a mean-field microkinetic model on optB88-vdW//rev-vdW-DF2 (worse than guessing on published processes) predicts that thermal ALD of Ni on Ni(111) using Ni(EtCp)2 followed by N2O (doses: 10 Pa for 2 s then 100 Pa for 10 s, with 5 s purges) (remark: this model missed its lab check; the model has no sink for the precursor's carbon, so any that stays limits growth; self-limited growth) has a net number of Ni atoms deposited per unit area per cycle at 300 °C of 2.0 atoms/nm² and a net number of Ni atoms deposited per unit area per cycle at 400 °C of 2.4 atoms/nm².